wurtzite AlN (P63mc), C on N's site next to Ca on Al's site, charge -1, spin 1/2, about C3v symmetry, nucleus: Al with 3 N at 1.89 to 1.90 Å and 1 C at 1.92 Å, 1.92 Å from the atom with the most spin, mean of 3 alike | DD-PBE0 on HSE06 geometries | e²qQ/h of ²⁷Al -6.03 MHz | ∫(ρ↑ − ρ↓) dV over the atom's Voronoi cell 0.008 electrons